calcium silicon nitride in No. 61 | r2SCAN | formation energy: -1.43 eV per atom
ZrTi5N4 in C2/m | r2SCAN | states at the Fermi level per eV per atom of its element (Zr 4d): 0.32 | states at the Fermi level per eV per atom of its element (Ti 3d): 0.84 | states at the Fermi level per eV per atom of its element (N 2p): 0.074
Y2TeO6 in No. 14 | r²SCAN shifted to the HSE06 gap | onset of direct absorption at 1 per μm: 5.86 eV | calculated onset above band gap: 0.39 eV | onset of direct absorption at 10 per μm: 6.34 eV | direct absorption at 589 nm: 0.00 per μm | efficiency of an ideal solar cell 0.5 μm thick by direct absorption: 0.0 %
LiHoW2O8 in No. 13 | r2SCAN | electron mass (along b): 3.4 m_e | electron mass (at 9° from the normal to the bc plane): 5.0 m_e | electron mass (at 9° from c): 12 m_e
NaAgVBr6 in No. 5 | r²SCAN+U+rVV10 | mean electron effective mass: 2.20 electron masses
Ca3In11 in Immm | r2SCAN | mean Bader charge (Ca): 1.38 e | mean Bader charge (In): -0.38 e
Y2RhCuAl4 in No. 38 | r2SCAN | states at the Fermi level per eV per atom of its element (Y 4d): 0.64 | states at the Fermi level per eV per atom of its element (Rh 4d): 0.26 | states at the Fermi level per eV per atom of its element (Cu 3d): 0.066 | states at the Fermi level per eV per atom of its element (Al 3p): 0.30
CuZnGa2 in No. 11 | r2SCAN | elastic constant (C46): 3.8 GPa
ScSnTe in No. 129 | r²SCAN+rVV10 | states at Fermi level with spin-orbit coupling: 0.47 per eV per atom
C15H13N3O4 in No. 4 | r²SCAN+rVV10 | energy above hull: 341 meV/atom | cohesive energy: 5.02 eV/atom | density: 1.51 g/cm³
La2TiCuAs2O2 in P-4m2 | r2SCAN | field gradient Vzz (La): 5.50 ×10²¹ V/m² | field gradient's asymmetry (La): 0.48 | quadrupole coupling size (La): 27.4 MHz | highest NQR line (La): 5.73 MHz | field gradient Vzz (Ti): -0.11 ×10²¹ V/m² | field gradient's asymmetry (Ti): 0.33
Na2NiCoF6 in No. 14 | r²SCAN+U | hole mass (at 2° from the normal to the ab plane): 9.6 m_e | hole mass (at 2° from a): 14 m_e | hole mass (along b): 15 m_e
NaBaCr2F9 in No. 14 | r²SCAN+U | mean Bader charge (Na): 0.92 e | mean Bader charge (Ba): 1.77 e | mean Bader charge (Cr): 2.05 e | mean Bader charge (F): -0.76 e
Rb2CuVCl6 in No. 164 | r²SCAN+U+rVV10 | electrons per atom (filled shells, Rb 4p): 6.0 | band centre from the valence band top (filled shells, Rb 4p): -10.64 eV | electrons per atom (filled shells, Cu 3d): 9.8 | band centre from the valence band top (filled shells, Cu 3d): -0.95 eV | electrons per atom (filled shells, V 3d): 3.4 | band centre from the valence band top (filled shells, V 3d): -2.88 eV
TmCuS2 in Pnma | r2SCAN | mean Bader basin volume (Tm): 14.2 Å³ | mean Bader basin volume (Cu): 13.2 Å³ | mean Bader basin volume (S): 26.2 Å³
Ag4Zn5 in I4/mmm | r2SCAN | states at the Fermi level per eV per atom of its element (Ag 4d): 0.035 | states at the Fermi level per eV per atom of its element (Zn 3d): 0.005
K2LiBO3 in No. 5 | r2SCAN | quadrupole coupling size (B): 2.54 MHz | highest NQR line (B): 1.28 MHz
LaNi2O4 in No. 15 | r²SCAN+U shifted to the HSE06 gap | calculated onset above band gap: 0.26 eV | onset of direct absorption at 10 per μm: 2.70 eV | direct absorption at 589 nm: 0.33 per μm | efficiency of an ideal solar cell 0.5 μm thick by direct absorption: 15.7 %
Ni2Pd5 in No. 139 | r2SCAN | net magnetic moment: 0.46 μB per atom
La2CuO4 in Cmce | r2SCAN | distance to the next valence band of its spin: 0.00 eV
Ca2CoPdO5 in No. 36 | r²SCAN+U | log moment slope with log volume: 0.15 | hydrostatic bulk modulus: 104 GPa
C8H34Al2N6O16P4 in No. 2 | r²SCAN+rVV10 | volume: 8.6 Å³ per atom
C4H12Cl4Se2Te in P21/c | r²SCAN+rVV10 | nearest neighbours (C–H): 1.09 Å | nearest neighbours (C–Se): 1.94 Å | nearest neighbours (Te–Cl): 2.53 Å
TaMo5 in No. 65 | r2SCAN | interband ε2 (3 eV): 23 | interband ε2 (5 eV): 20